DFT results

Ag2CdSnSe3S (Pm); PBEsol; ΔHf -0.24 eV/atom